Computed values

Compound	Space group	Case	Theory	Density of states within about 0.4 eV of the Fermi level [states/eV per atom]
La₂PtCuGe₄	C2	Zr_La defect (next to 4 Cu, 10 Ge and 1 Pt), on 1 of 8 sublattice sites	r2SCAN meta-GGA	0.328